DFT-PBEsol predicts that CdGeLi2Se2Te2 (C2) has a formation energy per atom of -0.59 eV per atom.
DFT-PBEsol predicts that La2Ni (I4/mcm) (remark: without LO-TO splitting) has a maximum zone-center phonon frequency (no LO-TO splitting) of 110 1/cm.
DFT-HSE06 gives Ga3AsSb2 (P-4m2) a computed direct gap Eg,dir of 0.643 eV.
DFT-PBEsol gives HfPdSi (Pnma) a modulus of rigidity (Hill average) of 102.5 GPa, an E_VRH of 259.7 GPa, a Poisson's ratio from the Hill-averaged bulk and shear moduli of 0.267, a longitudinal wave velocity of the polycrystalline aggregate of 5.412 km s⁻¹, a S-wave velocity of the polycrystalline material of 3.050 km s⁻¹ and a θD from elastic constants of 403.2 K.
DFT-PBEsol gives ordered In0.5Ga0.5P (R3m) an atomic volume of 22.7 Å³ per atom.
DFT-HSE06 gives Be2CuInTe4 (I-42m) (on the lattice of Be2CuGaTe4) a computed energy gap of 1.52 eV.
BEEF-vdW predicts that RhSb (P63/mmc) (remark: without LO-TO splitting) has a maximum zone-center phonon frequency (no LO-TO splitting) of 221 1/cm.
DFT-r2SCAN predicts that AuGa3Sc2 (P3m1) has a computed energy gap of 0.00 eV.
DFT-HSE06 gives BBe2F2FrO3 (R32) (under biaxial strain of +2% in the (0001) plane, other dimensions fixed) a computed energy gap of 7.20 eV.
HISS predicts that Hg3MoN4 (Pmn21) has a computed energy gap of 1.73 eV.
r2SCAN-L predicts that Hg3Se2Te (P3m1) has an atomic volume of 32.5 Å³ per atom.
DFT (LDA) predicts that RuAu3 (Pm-3m) has a lowest zone-center optical phonon frequency (negative if imaginary) of 93.37 1/cm.
DFT (LDA) predicts that Ti10CdIn (C2/m) (-1% uniaxial strain along [100]) has an atomic volume of 16.6 Å³ per atom.
r2SCAN+D3(BJ) predicts that CdI2-type HfS2 has a unit-cell parameter a of 3.620 Å, a unit cell dimension c of 5.863 Å, a density ρ of 6.055 g cm⁻³, an average distance from each atom to its closest neighbor of 2.534 Å, a shortest center-to-vertex distance in the Hf coordination polyhedron of 2.534 Å and a longest Hf bond length in the first coordination shell of 2.534 Å. As measured, it has a = 3.625, c = 5.846 Å (CdI2 type) and a density of 6.03 g/cm³ (hexagonal, theoretical density).
MACE-MPA-0 (machine-learned potential) gives AgLiP2Sr2 (P-6m2) (remark: without LO-TO splitting) a maximum zone-center phonon frequency (no LO-TO splitting) of 340 1/cm.
PET-OMAD-S (machine-learned potential) predicts that Mg4RbSr (F-43m) has a longitudinal wave velocity of the polycrystalline aggregate of 3.928 km s⁻¹, a S-wave velocity of the polycrystalline material of 2.293 km s⁻¹ and a θD from elastic constants of 236.7 K.